We ran PBE on t-hafnium dioxide (7.5 GPa) and found that its calculated bandgap is 4.67 eV. When HfO2 (phase not stated) at ambient pressure is measured, the band gap is 6.0 eV.